formula	system	method	remark	result
the aqueous cleavage of the Si-O bond of Si(OH)3-OSi(OH)3 (a cluster model of SiO2) by HF	no further explicit waters, etchant at 1 mol/L, associative path	r2SCAN-D4/SMD//B3LYP-D4	this method missed its lab check	ΔG‡(25 °C, largest rise from reactants or any earlier minimum) 87.7 kJ mol⁻¹; log10 of the Eyring rate constant per bond (s⁻¹) at 25 °C and 1 M etchant -2.6
Si–Si bond cleavage by water in the Si cluster model SiF3-SiH(SiH3)2 in the aqueous phase	3 additional explicit water molecules, pure water, associative mechanism	LC-ωPBE-D3(BJ)/SMD//B3LYP-D4	this method missed its lab check	ΔG‡(25 °C, largest rise from reactants or any earlier minimum) 92.8 kJ mol⁻¹; log10 of the pseudo-first-order Eyring rate constant per bond in s⁻¹ at 25 °C in pure water -3.5
wet-etch step in which H2O2 cleaves the Al-N bond of Al(NH2)2(NH3)-NHAl(NH2)2(NH3), a cluster representing AlN, in water without breaking its own O-O bond	pathway other than the lowest located, new ligand first coordinates at the metal center, 3 additional waters treated explicitly, 1 molar etchant	ωB97M-V/C-PCM//B3LYP-D4	this method missed its lab check; the metal has fewer neighbors than in many solids, so may react far more easily than its film; the metal may hold too few waters; ωB97M-V's barriers on metals are below measured ones; forms with a further bridge, which can be much lower, were left out	ΔG‡(25 °C, largest rise from reactants or any earlier minimum) 67.0 kJ mol⁻¹
Sc–N bond cleavage in ScF2(H2O)-NHSc(OH)2(H2O) (a cluster model of ScN) by H3PO4 in aqueous solution	3 extra explicit H2O, [etchant] = 1 M, incoming ligand coordinates to the metal first	PBE0-D3(BJ)/SMD//B3LYP-D4	this method missed its lab check; the metal has fewer neighbors than in many solids, so may react far more easily than its film; the metal may hold too few waters; ωB97M-V's barriers on metals are below measured ones; forms with a further bridge, which can be much lower, were left out	largest free energy barrier at 25 °C measured from the reactants or any preceding on- or off-pathway minimum 56.0 kJ mol⁻¹; log10 of the Eyring rate constant per bond (s⁻¹) at 25 °C and 1 M etchant 3.0
the aqueous cleavage of the Si-Si bond of SiH3-SiH3 (a cluster model of silicon) by OH⁻	6 further explicit waters, etchant at 1 mol/L, associative path	DLPNO-CCSD(T)/CBS//B3LYP-D4 plus ωB97M-V/SMD solvation	this method missed its lab check	ΔG‡(25 °C, largest rise from reactants or any earlier minimum) 53.6 kJ mol⁻¹; log10 of the Eyring rate constant per bond (s⁻¹) at 25 °C and 1 M etchant 3.4
the aqueous oxidation of the Si-H bond of SiH2(GeH3)-H (a cluster model of SiGe) by H2O2 with HCl	3 further explicit waters, etchant at 1 mol/L, its parts already together, one-step oxidation	ωB97M-V/C-PCM//B3LYP-D4	this method missed its lab check; probably too high, as this functional overestimates saddles with a long O-O bond	ΔG‡(25 °C, largest rise from reactants or any earlier minimum) 144.1 kJ mol⁻¹; lg(k/s⁻¹) per bond from Eyring theory at 25 °C and c(preassociated etchant) = 1 mol/L -12.4
W–O bond cleavage in WO2(OH)-OWO2OH (a cluster model of WO3) by HF in aqueous solution	with 1 additional explicit H₂O, etchant 1 mol/L, path beginning with the incoming ligand binding to the metal	ωB97M-V/C-PCM//B3LYP-D4	this method missed its lab check; the vibrations don't confirm a saddle; the metal has fewer neighbors than in many solids, so may react far more easily than its film; the metal may hold too few waters; ωB97M-V's barriers on metals are below measured ones; forms with a further bridge, which can be much lower, were left out	ΔG‡(25 °C, largest rise from reactants or any earlier minimum) 49.4 kJ mol⁻¹; log10 of the Eyring rate constant per bond (s⁻¹) at 25 °C and 1 M etchant 4.1
H2PO4⁻ pathway for Si–O cleavage of the SiO_xN_y model cluster Si(NH2)3-OSiH3 in water	associative pathway, 3 additional explicit waters, etchant concentration 1 mol/L	PBE0-D3(BJ)/SMD//B3LYP-D4	this method missed its lab check; probably overstates the barrier, as another protonated group would leave first	ΔG‡(25 °C, largest rise from reactants or any earlier minimum) 93.7 kJ mol⁻¹; log10 of the Eyring rate constant per bond (s⁻¹) at 25 °C and 1 M etchant -3.6